Compound & Symmetry & Case & Functional & Result & experimental value \\
\hline
RhIrP & F-43m & - & r²SCAN & calculated density 12.84 g/cm^3; signed distance to the hull of all other phases (positive above) -5 meV atom⁻¹; cohesive energy 5.98 eV atom⁻¹; electronic density of states at the Fermi level N(EF) 0.27 per eV per atom & - \\
KCu4Se3 & P4/mmm & (102) face & r²SCAN & workfunction 4.58 eV & - \\
Hf3Cu4Si2 & P-62m & - & r²SCAN & enthalpy of formation -0.53 eV atom⁻¹ & - \\
BaZn(O2)2 & F222 & - & HSE & static dielectric constant κ 16.5 & - \\
Mn2BeB & Amm2 & (010) face & r²SCAN & workfunction 3.78 eV & - \\
orthorhombic CuTa2O6 & Pmmm & - & r2SCAN+U & calculated density 8.14 g/cm^3; signed distance to the hull of all other phases (positive above) -7 meV atom⁻¹ & - \\
MoRuGe & F-43m & (210) surface & r²SCAN & surface energy per unit area 2.31 J/m^2 & - \\
Na4Al4Ge12Si7 & P-43n & - & r²SCAN & net magnetic moment μ 0.00 μ_B/atom & - \\
Mg2Cu3Zn & P4332 & - & r²SCAN & enthalpy of formation -0.18 eV atom⁻¹ & - \\
K6AlO3 & P-1 & - & GGA-PBEsol & shear modulus G 3 GPa; tensile modulus 8 GPa & - \\
Co3Cu2Al9 & P63/mmc & spin-orbit: if heavy & r²SCAN & r2SCAN square-wire resistivity ρ (w = 8 nm, T = 300 K, any SOC correction included) 51.3 μΩ cm & - \\
HfTaZnGa4Ge & Pmm2 & - & r²SCAN & enthalpy of formation -0.28 eV atom⁻¹ & - \\
Li5SbO5 & C2/m & - & G0W0@r2SCAN (with r2SCAN's spin-orbit coupling added) & calculated Eg^dir (G0W0+SOC) 6.09 eV; calculated difference between the direct and fundamental band gaps (G0W0+SOC) 0.37 eV & - \\
La3TeI7 & P3m1 & (11-20) face & r2SCAN+rVV10 & surface energy per unit area 0.47 J/m^2 & - \\
NdSbTe4 & P4/nmm & - & r²SCAN & plasma frequency along the a axis 8.13 eV; ωp (E ∥ b) 8.13 eV; ωp (E ∥ c) 0.57 eV; difference between the largest and smallest ωp from the r²SCAN meta-GGA 7.55 eV & - \\
Al2O3 & Cm & - & HSE & calculated minimum vertical gap between the valence and conduction bands 5.63 eV; calculated density 3.41 g/cm^3; signed distance to the hull of all other phases (positive above) 32 meV atom⁻¹ & Al2O3 (R-3c): density = 3.98 g/cm³ (ceramic, sintered); Al2O3 (α, R-3c): band gap = 8.8 eV (direct) \\